Calculated properties

Calculations on ThSnPo in I4/mmm with linear response in PBEsol yield an EPC constant λ of 0.12.